DFT results

DFT-HSE06 gives hexagonal MgBaOPo in No. 186 a lowest zone-center optical phonon frequency (negative if imaginary) of 36.13 cm^-1.
DFT-PBEsol predicts that rhombohedral RhTlF6 in No. 148 has a lowest zone-center optical phonon frequency (negative if imaginary) of 120.3 cm^-1.
PET-OMAD-S (machine-learned potential) gives monoclinic Al2Ga3InN6 in No. 8 a lowest zone-center optical phonon frequency (negative if imaginary) of 92.15 cm^-1.
DFT-PBEsol predicts that orthorhombic Zn3MgSTe3 in No. 38 has a lowest zone-center optical phonon frequency (negative if imaginary) of 32.67 cm^-1.
MACE-MPA-0 (machine-learned potential) gives cubic SnAg4Mg in No. 216 a lowest zone-center optical phonon frequency (negative if imaginary) of -38.88 cm^-1.
DFT-r2SCAN gives tetragonal Al2PtNi in No. 123 (+1.6% uniaxial strain along [001], other dimensions held) a lowest zone-center optical phonon frequency (negative if imaginary) of 98.31 cm^-1.
DFT-r2SCAN gives trigonal HgCd3S2Se2 in No. 156 a lowest zone-center optical phonon frequency (negative if imaginary) of 21.29 cm^-1, a lattice thermal conductivity (κxx + κyy + κzz)/3 at 300 K of 1.651 W/m·K, a basal-plane (⊥ c) lattice thermal conductivity at T = 300 K of 1.978 W/m·K, a lattice thermal conductivity parallel to c (300 K) of 0.998 W/m·K and an orientation-averaged phonon thermal conductivity at 300 K for isotopically pure material of 1.682 W/m·K.
DFT-HSE06 gives titanium nitride (-2% biaxial strain in the (111) plane) a lowest zone-center optical phonon frequency (negative if imaginary) of 572.1 cm^-1.
DFT-PBEsol predicts that rhombohedral Al3PdTi2 in No. 166 has a lowest zone-center optical phonon frequency (negative if imaginary) of 106.0 cm^-1.
PET-MAD-S 1.6+D3(BJ) (machine-learned potential) gives orthorhombic AtCl3 in No. 36 (+5.4% shear strain between [100] and [001]) (remark: doubtful: it relaxed to a cell whose proportions differ from the given one's by over 8%) a lowest zone-center optical phonon frequency (negative if imaginary) of 36.95 cm^-1.
DFT-PBEsol predicts that orthorhombic Ag3ZnPt4La2 in No. 21 (+2% biaxial strain in the (100) plane, other dimensions held) has a lowest zone-center optical phonon frequency (negative if imaginary) of 38.17 cm^-1.
SOGGA predicts that cubic Al4LaY in No. 216 (on the lattice of YScAl4) has a lowest zone-center optical phonon frequency (negative if imaginary) of 150.0 cm^-1.
DFT-r2SCAN gives orthorhombic perovskite lanthanum gallate (+1.5% shear strain between [001] and [010]) a lowest zone-center optical phonon frequency (negative if imaginary) of 65.40 cm^-1.
DFT-PBEsol gives trigonal Hg2Cd4STe5 in No. 156 (+2% biaxial strain in the (0001) plane) a lowest zone-center optical phonon frequency (negative if imaginary) of 13.82 cm^-1.
DFT-HSE06 gives orthorhombic Ir5Ta in No. 65 (-0.75% biaxial strain in the (001) plane) a lowest zone-center optical phonon frequency (negative if imaginary) of 116.3 cm^-1.
DFT-r2SCAN gives rhombohedral Al6InP6As in No. 160 a lowest zone-center optical phonon frequency (negative if imaginary) of 43.98 cm^-1.